compound & space group & case & theory & remark & work function [eV] \\
\hline
tetragonal WMo2Co2(110) slab & I4mm & 8.8 Å thick layer & DFT-HSE06 & doubtful & 4.81 \\
CoCuAl2 & Fm-3m & (110) surface, 4.1 Å film & DFT-HSE06 & doubtful & 4.61 \\
orthorhombic Zr2Zn3(100) slab & Fdd2 & 9.3 Å thick layer & r2SCAN+rVV10 & - & 3.82 \\
tetragonal Sc5Pd4Zn(110) slab & P4/mmm & 9.2 Å thick layer & DFT-r2SCAN & - & 3.62 \\
tetragonal SrPdAl3(100) slab & I4mm & 6.5 Å thick layer & DFT-PBEsol & - & 3.54 \\
CaAgGa4 & C2/m & (110) surface, 10.2 Å film & DFT-PBEsol & - & 4.13 \\
Ga2PSb & - & slab model of the (010) surface, t_film ≈ 7 Å, surface ∥ parent {11-20}_hex, Al replacing the outermost Ga & DFT-HSE06 & doubtful: this k-mesh is coarse for a metal & 4.43 \\
Pd2Bi & Cmc21 & (110) surface, 10.1 Å film & r2SCAN+SOC & - & 4.26 \\
monoclinic Ti4AlSb(110) slab & C2/m & 3.4 Å thick layer & DFT-r2SCAN & - & 3.11 \\
cubic VW(001) slab & Fd-3m & 12.2 Å thick layer & DFT-r2SCAN & - & 3.68 \\
YNiCu & Pmma & (110) surface, 9.4 Å film & DFT-r2SCAN & - & 3.25 \\
orthorhombic PdAu2In6(001) slab & Immm & 20.6 Å thick layer & SG4 & - & 4.20 \\
CuSn4 & P4/nbm & (100) surface, 6.3 Å film & DFT-HSE06 & doubtful & 4.16 \\
tetragonal CoPtCu(110) slab & P4mm & 3.8 Å thick layer & r2SCAN+rVV10 & - & 5.08 \\
Nb6Ni7 & - & (10-11) film, about 8 Å thick, with Ta for the outermost Nb & BEEF-vdW & - & 4.43 \\
Pd5Sn & C2/m & (100) surface, 12.4 Å film & DFT-r2SCAN & - & 4.59 \\
Ni3Sn-type Ti3In(10-10) slab & - & 10.1 Å thick layer & DFT-PBEsol & - & 4.21 \\
tetragonal Ti2Ni2Ga(100) slab & P4/mbm & 10.0 Å thick layer & r2SCAN+rVV10 & - & 3.85 \\
MoRh2Zn & P4/mmm & (110) surface, 3.9 Å film & DFT-PBEsol & - & 4.76 \\
Co2Pd3 & R-3m & (10-11) surface, 9.2 Å film & N12 & - & 4.46 \\
rhombohedral MnFe2Ni2(0001) slab & R-3m & 8.0 Å thick layer & DFT-r2SCAN & - & 4.46 \\
tetragonal SrPdCuAsSb(100) slab & P4/nmm & 4.5 Å thick layer & DFT-r2SCAN & - & 4.09 \\
Pd8AuIn2 & Immm & (001) surface, 12.0 Å film & DFT-PBEsol & - & 4.83 \\
tetragonal Ca2Mg5Y(100) slab & I4/mmm & 13.3 Å thick layer & DFT-HSE06 & - & 3.32 \\
hexagonal Au3Ag3Ga(0001) slab & P63/m & 11.8 Å thick layer & DFT-HSE06 & - & 4.79 \\
tetragonal ScPtCu(100) slab & I4mm & 6.7 Å thick layer & DFT-r2SCAN & - & 3.62 \\
tetragonal ScRuPtSn(100) slab & I-4m2 & 6.4 Å thick layer & optB88-vdW & - & 4.29 \\
Pd5SnSe2 & - & Mn-for-Pd substitution (MnPd) (10-fold site) in a sheet, 1 out of 20 & DFT-r2SCAN & doubtful & 4.95 \\
hexagonal NbCuSe2(11-20) slab & P63mc & 7.0 Å thick layer & BEEF-vdW & - & 4.78 \\
CoPt5Ni4 & P4/mmm & (110) surface, 5.7 Å film & DFT-r2SCAN & - & 5.09 \\
Ta2W2MoS10 & - & neutral Ta-on-W antisite (TaW) (site 1 of 2) in a sheet, 30-atom supercell & rev-vdW-DF2 & - & 5.94 \\
rhombohedral FeCo4(0001) slab & R-3m & 4.0 Å thick layer & BEEF-vdW & - & 4.77 \\